WC (P-6m2) (WC-type structure, in compression along [10-10], other stresses relaxed) was studied in r2SCAN meta-GGA (remark: past the first instability in r2SCAN), where its true compressive stress at 16% compression equals 109.5 GPa, its true compressive stress at 17% compression equals 108.3 GPa and its true compressive stress at 18% compression equals 99.5 GPa.
AlAs (F-43m) (in compression along [100], other stresses relaxed) was studied in RPBE, where its true compressive stress at 12% compression equals 6.34 GPa, its true compressive stress at 14% compression equals 6.92 GPa, its true compressive stress at 16% compression equals 7.45 GPa, its true compressive stress at 18% compression equals 7.85 GPa, its true compressive stress at 20% compression equals 8.15 GPa and its true compressive stress at 22% compression equals 8.24 GPa.